Crystal	Space group	Case	Method	Remark	Surface energy γ [J/m²]
MnCoGa(100)	I4mm, No. 107	film thickness 4.4 Å	HSE06	doubtful: it includes the strain energy of another functional's geometry	1.71